Simulation summary

1. tetragonal KHF$_{2}$, Rb at the K position, 1 in 8: DFT-r2SCAN unit-cell parameter a 5.636 Å, length of lattice vector c 6.775 Å, average distance from the dopant site to its 8 nearest neighbors 2.824 Å, per-atom volume change ΔV/V$_{0}$ 2.082 %
2. In$_{3}$AlSb$_{2}$As$_{2}$ (Pmm2, No. 25): DFT-PBE unit-cell parameter a 4.435 Å, lattice constant b 8.947 Å, length of lattice vector c 6.307 Å, mass density 5.074 g/cm^3, average nearest-neighbor distance 2.662 Å, Sb–neighbour distance averaged over the 4 closest atoms 2.793 Å
3. Co$_{3}$NiSi$_{4}$ (R3, No. 146), Al at the Si position (next to 6 Co, 1 Ni and 6 Si), 25% Al: DFT-r2SCAN unit-cell parameter a 6.228 Å, length of lattice vector c 7.775 Å, average distance from the dopant site to its 13 nearest neighbors 2.549 Å, per-atom volume change ΔV/V$_{0}$ 2.285 %
4. Ga$_{2}$S$_{2}$Te (I4$_{1}$md, No. 109), Sn at the Ga position, 1 in 12: DFT-PBEsol unit-cell parameter a 7.101 Å, length of lattice vector c 10.27 Å, average distance from the dopant site to its 4 nearest neighbors 2.678 Å, per-atom volume change ΔV/V$_{0}$ 1.551 %
5. Cd$_{3}$S$_{2}$Se (P3m1, No. 156), Ga at the Cd position (next to 3 S and 1 Se), 16.7% Ga: DFT-r2SCAN unit-cell parameter a 4.232 Å, length of lattice vector c 10.10 Å, average distance from the dopant site to its 4 nearest neighbors 2.499 Å, per-atom volume change ΔV/V$_{0}$ -1.468 %
6. In4AlSb5 (Cm): DFT-PBEsol unit-cell parameter a 7.902 Å, lattice constant b 4.562 Å, length of lattice vector c 18.80 Å
7. Ni$_{3}$O$_{4}$ (I4$_{1}$/amd, No. 141), F at the O position, 1 in 16: DFT-PBEsol (remark: doubtful) unit-cell parameter a 5.702 Å, length of lattice vector c 8.071 Å, average distance from the dopant site to its 4 nearest neighbors 2.095 Å, per-atom volume change ΔV/V$_{0}$ 1.391 %
8. AuCuSn$_{2}$ (Pnnm, No. 58): DFT (LDA) unit-cell parameter a 5.187 Å, lattice constant b 7.211 Å, length of lattice vector c 4.271 Å, mass density 10.35 g/cm^3, average nearest-neighbor distance 2.648 Å, separation of the closest pair of atoms 2.593 Å
9. MoVS2Se2 (P3m1), Sb substituting for Se (next to 3 Mo), 1 in 8: PBE+D3(BJ) unit-cell parameter a 3.220 Å, length of lattice vector c 12.09 Å, average distance from the dopant site to its 3 nearest neighbors 2.787 Å, per-atom volume change ΔV/V$_{0}$ -0.032 %
10. RuIrO4 (Cmmm), P substituting for O (next to 2 Ir and 1 Ru), under -1.5% of biaxial strain in the (100) plane ({110} on the underlying tetragonal axes), 1 in 16: DFT-PBEsol unit-cell parameter a 6.232 Å, lattice constant b 6.629 Å, length of lattice vector c 3.087 Å, average distance from the dopant site to its 3 nearest neighbors 2.128 Å, per-atom volume change ΔV/V$_{0}$ 3.954 %
11. GeSi$_{7}$ (R3, No. 146): DFT-PBEsol unit-cell parameter a 9.393 Å, length of lattice vector c 5.743 Å
12. Hf$_{3}$AlN (Cmcm, No. 63): DFT-PBEsol unit-cell parameter a 3.280 Å, lattice constant b 11.29 Å, length of lattice vector c 8.812 Å, mass density 11.73 g/cm^3, average nearest-neighbor distance 2.346 Å, separation of the closest pair of atoms 2.214 Å [lab value: Hf3AlN (phase not stated): density = 11.2 g/cm³ (ceramic)]